DFT results

formula & symmetry & functional & volume per atom [Å³/atom] \\
\hline
barium thulium plutonium oxide BaTmPuO6 & P-31c & r²SCAN & 17.3 \\
neptunium oxide NpO3 & I4/mcm & r²SCAN & 17.9 \\
francium potassium fluoride FrK4F5 & C2/m & r²SCAN & 20.9 \\
FrLiCdPo2 & I-4m2 & r2SCAN+rVV10 & 36.2 \\